gaseous SnH3(NCO), name: trihydrido(isocyanato)tin / binary-encounter-Bethe (BEB) theory on G0W0 levels//ωB97X-D3(BJ) (remark: not checked against measurements) / total electron-impact ionization cross section at 12 eV: 0.176 Å² / total electron-impact ionization cross section at 15 eV: 1.11 Å² / total electron-impact ionization cross section at 20 eV: 3.30 Å² / total electron-impact ionization cross section at 30 eV: 6.46 Å² / total electron-impact ionization cross section at 50 eV: 8.98 Å² / total electron-impact ionization cross section at 70 eV: 9.53 Å²